DFT results

r2SCAN run on Cr in contact with a-Al2O3 (remark: a learned potential made the glass; this method failed a lab check: effective work function on HfO₂) finished: effective work function = 4.19 eV
r2SCAN run on MoTi in contact with a-SiO2 (remark: a learned potential made the glass) finished: effective work function = 3.86 eV, work function of the parted electrode = 3.61 eV, unrelaxed work of separation = 2.85 J/m²
r2SCAN run on Al3Ba on amorphous SiO2 (remark: a learned potential made the glass) finished: effective work function = 2.96 eV, work function of the parted electrode = 2.19 eV, unrelaxed work of separation = 1.30 J/m²
r2SCAN run on W3Ni in contact with a-ZrO2 (remark: a learned potential made the glass; this method failed a lab check: effective work function on HfO₂) finished: effective work function = 4.11 eV